r2SCAN+rVV10 gives Cs$_3$AcU$_2$Te$_6$ (space group No. 12) a formation energy of -1.43 eV per atom.